Computed values

orthorhombic yttrium tantalum carbide (Y$_5$Ta$_2$C$_7$) (space group Cmmm) was studied in DFT (r2SCAN), where its resistivity × MFP, worst axis equals 231 ×10⁻¹⁶ Ω m². Within DFT (r2SCAN), NbZr on a-SiO$_2$ (remark: a learned potential made the glass; the effective work function missed its lab check) is found to have a rigid work of separation of 2.573 J m-2. Within r²SCAN+SOC, conduction electrons in hexagonal niobium aluminum carbide (Nb$_4$AlC$_3$) (space group P6$_3$/mmc) (remark: The undoped crystal's own electrons and holes change the coefficient by 10 μV/K or more up to 10²⁰ per cm³ at 300 K, up to 10²¹ at 600 K and up to 10²¹ at 900 K, and the second set's often at heavier doping and lower temperature too. Those values hang on the overlap, and on giving electrons and holes the same relaxation time. r2SCAN can close a real gap. HSE06 gives these bands no gap) is found to have a maximum S²σ/τ at 300 K of 3.7 ×10¹⁰ W/(m K² s), a maximum S²σ/τ at 600 K of 15 ×10¹⁰ W/(m K² s) and a maximum S²σ/τ at 900 K of 28 ×10¹⁰ W/(m K² s). Within r²SCAN+rVV10, monoclinic Cu$_2$ZnSnTe$_3$Se (space group Cm) is found to have a root-mean-square displacement of tin atoms along a at 298 K of 0.106 Å, a u$_{rms}$(Sn) along b at 298 K of 0.105 Å, a root-mean-square displacement of tin along the c axis at 298 K of 0.104 Å, a root-mean-square displacement of tellurium atoms along a at 298 K of 0.108 Å, a u$_{rms}$(Te) along b at 298 K of 0.105 Å and a root-mean-square displacement of tellurium along the c axis at 298 K of 0.106 Å. Within hybrid DFT (HSE06), a random alloy of SrZr0.5Hf0.5O3 (space group Pnma) is found to have a calculated bowing constant of the band gap of 0.23 eV. A substitutional fluorine impurity at the nitrogen site in a-Si$_{0.4}$N$_{0.4}$O$_{0.2}$ was studied in hybrid DFT (HSE06) (remark: this method missed its lab check in oxides; a learned potential made the glass; often inside a band), where its σ of the vertical level E − E$_V$ over sites, q = +1 → +2 equals 0.67 eV. A substitutional chlorine impurity at the oxygen site in orthorhombic Ba$_2$In$_2$O$_5$ (8c site (0.14, 0.05, 0.47), most favorable growth conditions for this defect) was studied in r²SCAN with HSE06 band edges, where its ΔH$_f$ (E$_F$ = E$_{VBM}$ + E$_g$/2) equals 0.86 eV. Within r²SCAN+rVV10, Rb3AuS2 (space group R-3c) is found to have an unsigned quadrupole coupling constant (QCC) of Au of 805 MHz and a max. NQR freq. (Au) of 402 MHz.